- NiCN2 (space group R-3m, No. 166): r²SCAN+rVV10 density 4.22 g/cm³, energy above competing phases 31 meV/atom, cohesive energy 5.55 eV/atom
- Zn3SeS2 (space group Cc, No. 9): the Wannier-Mott model (on r²SCAN's masses and permittivity) (remark: by the Wannier-Mott model) calculated binding energy of the exciton that the optical gap counts 0.05 eV